Na3Ac2PuTe6 (C2/m) by r2SCAN+rVV10 -> distance to the convex hull 5 meV/atom, cohesive energy 4.03 eV per atom, crystal density 6.05 g/cc, formation enthalpy with spin-orbit coupling -1.537 eV per atom
triclinic C₁₄H₁₂CaN₂O₁₀ (P-1) by r2SCAN+rVV10 -> distance to the convex hull 357 meV/atom, cohesive energy 5.06 eV per atom, crystal density 1.64 g/cc